Calculated properties

At the hybrid DFT (HSE06) level, B2 titanium aluminide shows a calculated band gap of 0.00 eV. Measurements on TiAl (phase not stated) find a band gap of 0 eV (metallic, no gap).